[HSE06 on r2SCAN+rVV10 geometries] polar orthorhombic ZrO2 (space group Pca2_1) with 6.25% of the cations replaced by Sc and 3.12% by W, stress-free, one quasi-random Zr29Sc2WO64 cell, lowest unconstrained path found for polarization reversal in 32 formula units (remark: not checked against measurements): ferroelectric switching barrier = 26.7 meV per formula unit
[r2SCAN meta-GGA] wurtzite AlN with Si on 6.25% of the cation sites and compensating vacancies on 2.08% of the cation sites, (0001) film at +3% biaxial strain, one quasi-random Al44Si3N48 cell, lowest unconstrained path found for polarization reversal in 48 formula units (remark: not checked against measurements): ferroelectric switching barrier = 59.0 meV per formula unit
[DFT (PBEsol)] polar orthorhombic Pca21 phase of ZrO2 codoped with nitrogen on 1.56% and fluorine on 1.56% of the anion sites, stress-free, Zr32O62NF cell, lowest unconstrained path found for polarization reversal in 32 formula units (remark: not checked against measurements; its saddle is one of uniform reversal): ferroelectric switching barrier = 40.5 meV per formula unit
[r2SCAN+rVV10] polar orthorhombic ZrO2 (space group Pca2_1) with 6.25% of the cations replaced by Ca and 6.25% by Mo, stress-free, one quasi-random Zr28Ca2Mo2O64 cell, uniform polarization reversal with the polar and spacer layers swapping roles (remark: not checked against measurements): ferroelectric switching barrier = 22.0 meV per formula unit, E_reversed − E_initial (dopants fixed in place) = -3.4 meV per formula unit, half of the polarisation reversal 2P_s along the c-axis = 52.7 μC/cm²
[r2SCAN meta-GGA] polar orthorhombic ZrO2 (space group Pca2_1) with 6.25% of the cations replaced by Ca and 12.5% by Ta, stress-free, one quasi-random Zr26Ta4Ca2O64 cell, lowest unconstrained path found for polarization reversal in 32 formula units (remark: not checked against measurements): ferroelectric switching barrier = 24.4 meV per formula unit
[DFT (PBEsol)] wz-AlN:Zn,Mo with 25% Zn and 8.33% Mo as percentages of all cation sites, stress-free, one quasi-random Al32Zn12Mo4N48 cell, lowest unconstrained path found for polarization reversal in 48 formula units (remark: not checked against measurements; an electronic state is unsure; a structure has almost no gap, so the k-mesh may be too coarse): ferroelectric switching barrier = 84.5 meV per formula unit
[DFT-LDA] polar orthorhombic (Pca21) Hf0.5Zr0.5O2 with Mg on 6.25% of the cation sites and Nb on 12.5% of the cation sites, stress-free, one quasi-random Hf13Zr13Nb4Mg2O64 cell, uniform polarization reversal through the tetragonal structure (remark: not checked against measurements; the tetragonal structure is distorted): ferroelectric switching barrier = 50.8 meV per formula unit, E_reversed − E_initial (dopants fixed in place) = -7.8 meV per formula unit, half of the polarisation reversal 2P_s along the c-axis = 56.3 μC/cm²
[DFT (PBEsol)] polar orthorhombic (Pca21) ZrO2 with Sc on 12.5% of the cation sites and compensating vacancies on 3.12% of the O sites, (001) film at +2% biaxial strain, one quasi-random Zr28Sc4O62 cell, lowest unconstrained path found for polarization reversal in 32 formula units (remark: not checked against measurements; the polar phase is strongly distorted; its saddle is one of uniform reversal): ferroelectric switching barrier = 13.3 meV per formula unit